Computed values

Calculations on tetragonal MoV2Ge (space group #131) with r2SCAN yield an electrons per atom (filled shells, Ge 4p) of 3.1 and a band centre from the Fermi level (filled shells, Ge 4p) of -3.73 eV.